First-principles data

| Formula | Space group | System | Theory | Theoretical band gap Eg [eV] |
|---|---|---|---|---|
| Ca2MoSeO8 | I-4 | - | DD-RSH-CAM | 7.25 |
| Hf5Os4Co | P4/mmm | (001) biaxial strain, ε = -1.5% | HSE06 hybrid DFT | 0.00 |